crystal & functional & remark & Allen-Feldman thermal conductivity at 300 K [W/(m K)] & thermal diffusivity at 300 K [mm²/s] \\
\hline
amorphous Ge24.2La1.7Te7.7O66.4 & r2SCAN+rVV10 & a learned potential made the glass; this method failed its lab check; its conductivities tend to be low & 0.549 & 0.270 \\
amorphous Ge36As20Se25Te19 & r2SCAN+rVV10 & a learned potential made the glass; this method failed its lab check; its conductivities tend to be low & 0.158 & 0.116 \\
amorphous La27Al8.1Hf3.9Y3.9O38.8N18.3 & r2SCAN+rVV10 & a learned potential made the glass; this method failed its lab check; its conductivities tend to be low & 0.703 & 0.341 \\
amorphous Al38Y32Si30 oxynitride with 13% N & r2SCAN+rVV10 & a learned potential made the glass; this method failed its lab check; its conductivities tend to be low & 0.920 & 0.419 \\
amorphous germanium-sulfur (33 at.% Ge and 67 at.% S) & r2SCAN+rVV10 & a learned potential made the glass; this method failed its lab check; its conductivities tend to be low & 0.222 & 0.170 \\
amorphous Si23Te77 & r2SCAN+rVV10 & a learned potential made the glass; this method failed its lab check; its conductivities tend to be low & 0.113 & 0.105 \\
amorphous Sc29Ti27Zr25La19 oxide & r2SCAN+rVV10 & a learned potential made the glass; this method failed its lab check; its conductivities tend to be low & 0.964 & 0.391 \\
amorphous SiBN:H (30 at.% Si, 42 at.% B, 21 at.% N and 7 at.% H, density 2.657 g/cm³) & r2SCAN+rVV10 & a learned potential made the glass; this method failed its lab check; its conductivities tend to be low & 1.06 & 0.471 \\
amorphous Hf14.4Ti8.2Si6.5Al5.1O65.8 & r2SCAN+rVV10 & a learned potential made the glass; this method failed its lab check; its conductivities tend to be low & 0.803 & 0.335 \\
amorphous Ta23.5Al7O69.4 & r2SCAN+rVV10 & a learned potential made the glass; this method failed its lab check; its conductivities tend to be low & 0.657 & 0.303 \\
amorphous La2Si2O7 & r2SCAN+rVV10 & a learned potential made the glass; this method failed its lab check; its conductivities tend to be low & 0.617 & 0.304 \\
amorphous In16.1Ga14Zn12.3O57.5 & r2SCAN+rVV10 & a learned potential made the glass; this method failed its lab check; its conductivities tend to be low & 0.801 & 0.309 \\
amorphous Sn23In9.2Al3.2O64.6 & r2SCAN+rVV10 & a learned potential made the glass; this method failed its lab check; its conductivities tend to be low & 0.784 & 0.320 \\
amorphous Zr54La46 oxide & r2SCAN+rVV10 & a learned potential made the glass; this method failed its lab check; its conductivities tend to be low & 0.830 & 0.363 \\
amorphous gallium-selenium (22 at.% Ga and 78 at.% Se) & r2SCAN+rVV10 & a learned potential made the glass; this method failed its lab check; its conductivities tend to be low & 0.156 & 0.113 \\
amorphous germanium-sulfur (36 at.% Ge and 64 at.% S) & r2SCAN+rVV10 & a learned potential made the glass; this method failed its lab check; its conductivities tend to be low & 0.238 & 0.175 \\
amorphous SiBN:H (29 at.% Si, 42 at.% B, 13 at.% N and 16 at.% H, density 2.162 g/cm³) & r2SCAN+rVV10 & a learned potential made the glass; this method failed its lab check; its conductivities tend to be low & 0.763 & 0.385 \\
amorphous Hf27.3Mg6.8La1.8O64.1 & r2SCAN+rVV10 & a learned potential made the glass; this method failed its lab check; its conductivities tend to be low & 0.836 & 0.327 \\
amorphous Si14.8La8.3Nb6.5Al4.8O65.6 & r2SCAN+rVV10 & a learned potential made the glass; this method failed its lab check; its conductivities tend to be low & 0.682 & 0.337 \\
amorphous Si39.3O24.9N35.8 & r2SCAN+rVV10 & a learned potential made the glass; this method failed its lab check; its conductivities tend to be low & 1.19 & 0.604 \\
amorphous Si30.8La8.7O32.1N28.4 & r2SCAN+rVV10 & a learned potential made the glass; this method failed its lab check; its conductivities tend to be low & 0.806 & 0.415 \\
amorphous Si29As27Ge9Se35 & r2SCAN+rVV10 & a learned potential made the glass; this method failed its lab check; its conductivities tend to be low & 0.184 & 0.134 \\
amorphous Ti15.7Hf9Ta7.4O67.9 & r2SCAN+rVV10 & a learned potential made the glass; this method failed its lab check; its conductivities tend to be low & 0.859 & 0.344 \\
amorphous Zn20.5Ge10.7In5.3Sn4.5O58.9 & r2SCAN+rVV10 & a learned potential made the glass; this method failed its lab check; its conductivities tend to be low & 0.745 & 0.292 \\
amorphous antimony-tellurium-selenium (23 at.% Sb, 67 at.% Te and 10 at.% Se) & r2SCAN+rVV10 & a learned potential made the glass; this method failed its lab check; its conductivities tend to be low & 0.158 & 0.136 \\
amorphous Si31Ba8.9Y2.5O23N34.5 & r2SCAN+rVV10 & a learned potential made the glass; this method failed its lab check; its conductivities tend to be low & 0.721 & 0.388 \\
amorphous Si20.5Li13.7Ge6O59.8 & r2SCAN+rVV10 & a learned potential made the glass; this method failed its lab check; its conductivities tend to be low & 0.891 & 0.421 \\
amorphous Si78Al22 oxynitride with 76% N & r2SCAN+rVV10 & a learned potential made the glass; this method failed its lab check; its conductivities tend to be low & 1.37 & 0.649 \\
amorphous germanium-silicon-tellurium (12 at.% Ge, 8 at.% Si and 80 at.% Te) & r2SCAN+rVV10 & a learned potential made the glass; this method failed its lab check; its conductivities tend to be low & 0.122 & 0.108 \\
amorphous germanium-antimony-tellurium (22 at.% Ge, 43 at.% Sb and 35 at.% Te) & r2SCAN+rVV10 & a learned potential made the glass; this method failed its lab check; its conductivities tend to be low & 0.161 & 0.129 \\
amorphous germanium-antimony-tellurium-selenium (11 at.% Ge, 43 at.% Sb, 21 at.% Te and 25 at.% Se) & r2SCAN+rVV10 & a learned potential made the glass; this method failed its lab check; its conductivities tend to be low & 0.158 & 0.125 \\
amorphous Ge25Si25Te50 & r2SCAN+rVV10 & a learned potential made the glass; this method failed its lab check; its conductivities tend to be low & 0.148 & 0.120 \\